| Formula | Symmetry | Method | Bulk modulus [GPa] |
|---|---|---|---|
| monoclinic InB5O10H2 | C2 | r2SCAN meta-GGA | 197 |
| tetragonal ZnCuPd2 | P4/mmm | r2SCAN meta-GGA | 169 |
| Ba2Ca(BO3)2 | C2/m | r2SCAN meta-GGA | 86 |